RbO2Cl in Cmcm, no. 63 (ε_biax = +0.5% in the (001) plane) was studied in SevenNet-0 (machine-learned potential) (remark: doubtful: it relaxed to a cell whose proportions differ from the given one's by over 8%), where its volume per atom equals 22.4 A^3/atom. Cu5Sc in P6/mmm, no. 191 was studied in PBEsol, where its volume per atom equals 13.5 A^3/atom.